Computed values

crystal & symmetry & case & method & bond length H-S (at the defect) [Å] \\
\hline
molybdenite (molybdenum disulphide) & P63/mmc & rhenium atom occupying a molybdenum lattice site next to a hydrogen interstitial, 2H structure with measured lattice constants, Cs-symmetric defect in charge state 0 & DFT (PBEsol) & 1.433 \\